DFT results

According to r2SCAN+rVV10 on rescaled r2SCAN geometries, diffusion of interstitial helium in IrSi [Pnma] (path involves Si kick-out, forming He_Si) (remark: not checked against measurements; one hop wasn't confirmed by a DFT saddle, so a barrier may be higher) has an activation energy for migration along [010] neglecting zero-point energy of 1.08 eV and an activation energy for migration parallel to [010] including r2SCAN zero-point energy of 1.02 eV.